We ran DFT-PBEsol on monoclinic nickel cobalt ruthenium silicide Ni2Co3RuSi4 (space group P2/m, monoclinic) (remark: doubtful: the cell and its end members may not have kept one structure) and found that its energy of mixing from NiCo2Si2 and NiRu2Si2 in the Pmma structure is 3.225 meV/atom.